Calculated properties

amorphous mixed oxide of indium, gallium and zinc in the atomic proportions 1:2:1, O atom (neighbours Ga at 1.84 Å (which has 4 O), In at 2.02 Å (4 O), In at 2.32 Å (6 O)), pristine structure from quench run 6, 1 eV line broadening, absolute energy scale set by the measured peak of ZnO; LAK with a full core hole on r2SCAN geometries (remark: not checked against measurements; a learned potential made the glass); O K-edge XAS peak cross-section (1st of 4 peaks) 1.21 Mb; O K-edge XANES peak height (absolute cross section, 2nd of 4 peaks) 0.66 Mb; peak absorption cross section σ$_{peak}$ at the oxygen K edge (3rd peak out of 4) 0.71 Mb; σ$_{peak}$ (O K-edge, peak 4 of 4) 0.55 Mb
β-Si$_{3}$N$_{4}$(10$\bar{1}$0) surface terminated with 4.5 NH$_{2}$ and 4.5 NH per nm², band of the rock of NH2 bonded to Si (6 modes per cell) at the reacting site before the step N-H* + HfCl4 → N-HfCl3* + HCl, lateral cell size 1.3 nm²; r2SCAN+rVV10 (remark: such values missed their lab check in r2SCAN+rVV10); position of the band's lowest-lying mode in the harmonic approximation 926 cm-1; max. harmonic freq. in the band 943 cm-1
GaAs (F-43m), ordered alloy with Y on 1 of 8 Ga sites, neutral Ga7YAs8 cell of symmetry F-43m; r2SCAN (remark: good to about 1 Å³); volume difference from the pure host crystal per yttrium atom 23.8 Å3
clean monoclinic HfO$_{2}$($\bar{1}$11) slab, surface O atom (bonded to 2 Hf, and to Zr of the adsorbate; 0.1 Å above the adsorbate-free surface's top heavy atom) beside intact adsorbed ZrCp(NMe2)3, surface coverage 0.76 nm⁻²; HSE06 ΔSCF on r2SCAN+rVV10 geometries (remark: its lab check passed, but had no case like this); O 1s binding energy (referenced to the vacuum level of the adsorbate-free surface, calibrated to one measured line) 534.73 eV; ΔE$_{B}$(O 1s) relative to the substrate line -0.75 eV
formation of P(O)(OH)$_{2}$(OGa(OH)$_{2}$(H$_{2}$O)) and Si(OH)$_{4}$ from H$_{3}$PO$_{4}$ and Si(OH)$_{3}$(OGa(OH)$_{2}$(H$_{2}$O)) in water, 1 M in pure H2O, no dissociation, no explicit solvent waters; r2SCAN-D4/SMD//B3LYP-D4 (remark: checked against only a few measurements); ΔG of reaction (25 °C) -25.4 kJ/mol
gaseous Ru(dmbd)(CO)2, name: dicarbonyl(2,3-dimethylbutadiene)ruthenium; binary-encounter-Bethe (BEB) theory on G0W0 levels//ωB97X-D3(BJ) (remark: not checked against measurements); total electron ionization cross section at 50 eV 27.3 Å²; total electron ionization cross section at 70 eV 29.0 Å²; total electron ionization cross section at 100 eV 28.4 Å²; total electron ionization cross section at 200 eV 22.9 Å²; total electron ionization cross section at 500 eV 13.6 Å²; total electron ionization cross section at 1000 eV 8.32 Å²
antipolar Pbca polymorph of HfO$_{2}$ containing 6.25% yttrium in its cation sublattice and 3.12% hydrogen in its anion sublattice, relaxed lattice parameters and positions (zero stress), one Hf$_{30}$Y$_{2}$O$_{62}$H$_{2}$ SQS, no configurational averaging; r2SCAN+rVV10 (remark: not checked against measurements); E − E_Pca2_1 -15.7 meV per formula unit
MoOCl$_{4}$ on Mo(110) with 14.3 preadsorbed Al atoms per nm², simulation cell of 1.12 nm² in the surface plane; r2SCAN+rVV10//rev-vdW-DF2 (remark: the same calculation in rev-vdW-DF2 missed its lab check on clean surfaces; it may split as it lands; an adsorbed state may be short-lived; the clean surface was searched harder than the layer); ΔE$_{ads}$ relative to the clean surface (positive = weaker adsorption) 1.77 eV
amorphous mixed oxide of indium, gallium and zinc in the atomic proportions 3:2:1, O atom (bonded to 2 In, 1 Ga and 1 Zn; 3.89 Å from the defect) at an O vacancy (charge +2; the missing O was bonded to 2 In, 1 Ga and 1 Zn; nearest metals Ga at 2.0 Å, In at 2.1 Å, Zn at 2.2 Å, In at 2.2 Å and In at 3.4 Å); r2SCAN (remark: not checked against measurements; a learned potential made the glass; without the cell's charged background, about 0.2 eV higher per unit of positive charge; with the core hole its sign may differ); initial-state O 1s core-level binding energy shift relative to the O average in the defect-free film 0.51 eV; initial-state O 1s core-level shift (CLS) from the same atom's binding energy in the pristine structure 0.29 eV
monoclinic ZrO2 (P21/c), Cr on Zr's site, charge 0, spin 1, about C1 symmetry, nucleus: O with 1 Cr at 1.80 Å and 2 Zr at 2.15 to 2.20 Å, 1.8 Å from the atom with the most spin; HSE06; atomic p spin population ρ$_{p}$ (PAW sphere) -0.037 electrons
amorphous oxide of Ga and Zn in the atomic ratio 1:2, O atom (neighbours Zn at 1.92 Å (which has 4 O), Zn at 1.93 Å (4 O), Zn at 2.02 Å (3 O), Zn at 2.06 Å (5 O); 3.53 Å from the defect) at an O vacancy (charge 0; the missing O was bonded to 1 Ga and 3 Zn; nearest metals Zn at 1.7 Å, Zn at 1.8 Å, Zn at 1.9 Å, Ga at 3.0 Å and Zn at 3.2 Å); r2SCAN with half a core hole (remark: such values missed their lab check; a learned potential made the glass; includes a lasting rearrangement of the glass); oxygen K-edge absorption threshold shift ΔE relative to the same atom in the absence of the defect -0.16 eV; O K-edge XAS spectral centroid relative to that of the same atom in the absence of the defect 0.08 eV
reaction Al(dmap)Cl* → AlCl* + dmap* on Al/Cu-terminated θ-CuAl2(101), dmap: 1-dimethylamino-2-propoxide; optB88-vdW//rev-vdW-DF2 (remark: the same calculation in rev-vdW-DF2 missed its lab check); intrinsic activation energy of the surface step, from the adsorbed reactant 1.39 eV
gaseous SiH3SiH, name: silylsilylene; binary-encounter-Bethe (BEB) theory on G0W0 levels//ωB97X-D3(BJ) (remark: not checked against measurements); Maxwellian electron-impact ionization rate coefficient at T$_{e}$ = 2 eV 5.2e-16 m³/s; Maxwellian electron-impact ionization rate coefficient at T$_{e}$ = 3 eV 3.6e-15 m³/s; Maxwellian electron-impact ionization rate coefficient at T$_{e}$ = 5 eV 2e-14 m³/s; Maxwellian electron-impact ionization rate coefficient at T$_{e}$ = 10 eV 8.5e-14 m³/s
SnO$_{2}$ in the amorphous state, reaction Sn-O + NH3 → Sn-NH2 + H-O of one molecule with one Sn-O bond, single 2.05 Å bond picked for low TS energy, attacked Sn 5-fold coordinated by O, leaving O 3-fold coordinated by Sn with its other bonds at 106° and 126° to this one; PBE0-D3(BJ) on r2SCAN+rVV10 geometries (remark: barely checked against measurements; a learned potential made the glass; other bonds change too; probably about 0.2 eV too low, to judge by coupled cluster on molecules; the search is unsure in glasses with a metal; the attacked bond doesn't fully break); ΔE‡ (relative to the separated gas molecule and glass) -0.03 eV
InP(110) (clean surface), Ti atom (in C6H18N3Ti; bonded to 3 N, and to P of the surface) of the adsorbed product of the step Ti(NMe2)4 → Ti(NMe2)3* + NMe2*, surface coverage 0.68 nm⁻²; r2SCAN ΔSCF on r2SCAN+rVV10 geometries (remark: not checked against measurements; the product may have lower forms; less sure for a transition metal in a compound); initial-state part of the Ti 2p3/2 shift (relative to Ti bonded to 4 N in gaseous Ti(NMe2)4) 2.21 eV
amorphous mixed oxide of indium, gallium and zinc in the atomic proportions 4:1:1, In atom (with a share of the trapped electrons; neighbours O at 2.06, 2.10, 2.15 and 2.35 Å; nearest metal In at 2.97 Å; 1.94 Å from the defect) at an O vacancy (charge 0; the missing O was bonded to 4 In; nearest metals In at 1.6 Å, In at 1.9 Å, In at 2.0 Å, In at 2.7 Å and In at 3.6 Å); r2SCAN (remark: not checked against measurements; a learned potential made the glass; with the core hole its sign may differ); initial-state In 1s core-level binding energy shift relative to the In average in the defect-free film 0.72 eV; initial-state In 1s core-level shift (CLS) from the same atom's binding energy in the pristine structure 0.49 eV
fluorine-terminated m-ZrO$_{2}$($\bar{1}$11) with a F surface density of 18.0 nm⁻², top Zr atom (originally bonded to 6 F; already out on the surface, 6.4 Å from its lattice site) carrying 4 I (the surface has 4 F fewer), 1.33 nm² supercell with the surface rebuilt; r2SCAN+rVV10 (remark: a state may be metastable; includes a rearrangement of the surface; the surface has many rebuilt forms, and lower ones may exist; the surface is metastable, as it has a lower form); atomic charge of Zr from Bader analysis 2.21 e; net Bader charge of all ligands -1.94 e; Δz(Zr), outward positive 0.40 Å; shortest surface bond of the Zr atom 2.17 Å; number of remaining Zr–surface bonds 2
tetragonal N1 Ti2 (#136), Ir diffusing by the vacancy mechanism, substituting for Ti, as a complex with a vacant Ti site; r2SCAN; magnetic moment of Ir in the lowest-energy state 0 μB; defect relaxation volume in the ground state -4.6 Å3; d$_{min}$(Ir-N) in the lowest-energy configuration 2.03 Å
*Co(CH$_{2}$CHCH$_{2}$)(CO)$_{3}$ → *Co(CH$_{2}$CHCH)(CO)$_{3}$ + *H over Co(0001); RPBE//rev-vdW-DF2 (remark: this method puts whole depositions too far uphill; a ligand is bound by another atom than usual); energy change of the surface reaction, each species adsorbed on its own -0.18 eV
zinc–oxygen bond breaking in Zn(OH)(H$_{2}$O)$_{2}$–OIn(OH)$_{2}$(H$_{2}$O) on reaction with H$_{3}$PO$_{4}$ in water (cluster model of an oxide of indium, gallium, zinc or tin, for example IGZO or ITO), 3 added explicit waters, c(etchant) = 1 mol/L, via initial addition of the new group to the metal; ωB97M-V/C-PCM//B3LYP-D4 (remark: this method missed its lab check; a lower path may exist; the metal has fewer neighbors than in many solids, so may react far more easily than its film; the metal may hold too few waters; ωB97M-V's barriers on metals are below measured ones; forms with a further bridge, which can be much lower, were left out); Gibbs free energy barrier at 25 °C (largest rise from the reactants or any preceding minimum) 42.1 kJ/mol; log10 k (Eyring, per bond, k in s⁻¹, 25 °C, 1 M etchant) 5.4
clean Si(001)-2×1, band of the antisymmetric stretch of H bonded to Ge and Si (one mode per cell) at the reacting site after the step Ge2H6(g) → Ge2H5* + H* (at neighbouring atoms of two dimers in one row (bare Si and bare Ge)), 2.4 nm² cell; PBEsol (remark: the product may have lower forms); ν̃_harm 1538 cm-1
the reaction Al(CH3)3* → Al(CH3)2* + CH3* on Ru(0001) precovered with 11.8 F per nm², 1.02 nm² cell; r2SCAN+rVV10//rev-vdW-DF2 (remark: the same calculation in rev-vdW-DF2 missed its lab check on clean surfaces' barriers; any barrier to entering the layer is left out; no saddle, as the path falls straight to the products); maximum energy along the proposed reaction path, relative to the gas-phase reactant -1.99 eV
hydroxylated α-cristobalite SiO$_{2}$(101) (single silanols, 4.9 OH/nm²), band of the Al-O stretch of OH bonded to Al (mixed with the Si-O stretch of OH bonded to Al and Si; one mode per cell) at the reacting site after the step Al-O-H* + Hf(NMe2)4 → Al-O-Hf(NMe2)3* + HNMe2 (earlier: AlMe3 monomer binds at O-H and loses Me as CH4, then H2O replaces the grafted group's Me with OH, releasing CH4 (twice)), lateral cell size 1.6 nm²; r2SCAN+rVV10 (remark: not checked against measurements; the product may have lower forms); surface-normal component of the infrared intensity per cell 47 km/mol
amorphous oxide of In and Zn in the atomic ratio 1:2, O atom (neighbours Zn at 1.89 Å (which has 3 O), Zn at 2.07 Å (4 O), In at 2.29 Å (6 O), In at 2.32 Å (5 O); 2.3 Å from the defect) at an O vacancy (charge 0; the missing O was bonded to 5 Zn; nearest metals Zn at 1.7 Å, Zn at 1.8 Å, Zn at 2.0 Å, Zn at 2.1 Å and Zn at 2.5 Å), broadened by 1 eV, energy scale aligned to the experimental peak of ZnO; r2SCAN with a full core hole (remark: not checked against measurements; a learned potential made the glass; it may ionize in a larger cell); O K-edge XAS peak cross-section (1st of 3 peaks) 1.18 Mb; O K-edge XANES peak height (absolute cross section, 2nd of 3 peaks) 0.57 Mb; peak absorption cross section σ$_{peak}$ at the oxygen K edge (3rd peak out of 3) 0.50 Mb